DFT results

With r²SCAN on r²SCAN+rVV10 geometries, we obtain for a C atom (in C7H10HfN; bonded to 3 H and N) of the adsorbed product of the step O-Hf(C5H5)(NMe2)2* → O-Hf(C5H5)(NMeCH2)* + HNMe2 (earlier: HfCp(NMe2)3 binds at O-H and loses NMe2 as HNMe2) on (101) surface of α-cristobalite SiO2 with a single-silanol density of 4.9 nm⁻² (coverage 0.61 per nm²) (remark: the product may have lower forms) a Bader charge on C in the ground state of 0.39 e, a Bader charge on C in the core-hole state, including the charge of the hole of -0.73 e and an adsorbate's uptake of Bader electrons in response to core ionisation (overstates the charge transfer) of 0.10. With r²SCAN on r²SCAN+rVV10 geometries, we obtain for a C atom (bonded to H and 2 O) of intact adsorbed HCOOH on Ru(0001)-(2×2) with 0.25 ML of O in hcp sites (coverage 0.99 per nm²) a Bader charge on C in the ground state of 1.63 e, a Bader charge on C in the core-hole state, including the charge of the hole of 0.42 e and an adsorbate's uptake of Bader electrons in response to core ionisation (overstates the charge transfer) of 0.89. With r²SCAN on r²SCAN+rVV10 geometries, we obtain for a C atom (bonded to H, 2 C and Mo, and to Mo of the surface; C-C 1.44 to 1.48 Å, C-Mo 2.40 Å, C-surface Mo 2.55 Å; one of 2 alike) of intact adsorbed Mo(C6H6)2 on clean Mo(110) surface (coverage 0.89 per nm²) (remark: partly dissociated, with a bond stretched by over 18%; at best metastable, as a reacted form is lower) a Bader charge on C in the ground state of -0.29 e, a Bader charge on C in the core-hole state, including the charge of the hole of -1.25 e, an adsorbate's uptake of Bader electrons in response to core ionisation (overstates the charge transfer) of 0.84 and a CLS_max − CLS_min for C 1s over like atoms (initial state) of 0.12 eV.